DFT results

crystal  space group  case  functional  remark  Fermi-contact hyperfine coupling a for silicon-29 [MHz]  anisotropic HF interaction constant b for ²⁹Si (defined by A∥ = a + 2b) [MHz]
Si  -  Pt on a lattice site paired with Se on a lattice site, charge +1, spin 1/2, about C1 symmetry, nucleus: Si with 4 Si at 2.35 to 2.36 Å, 3.87 Å from the atom with the most spin  HSE  sensitive to the k-mesh; rough, as it's sensitive to the k-mesh; the isotropic part lacks core polarization  -35.4  -4.97
4H-SiC  #186  C-site P paired with Si-site vanadium, 4H polytype, charge 0, spin 1, on the quasi-cubic site of C and the quasi-cubic site of Si, about C3v symmetry, nucleus: Si with 4 C at 1.84 to 1.90 Å, 3.17 Å from the atom with the most spin, mean of 6 alike  PBEsol on HSE06 geometries  the isotropic part lacks core polarization  -7.29  -0.54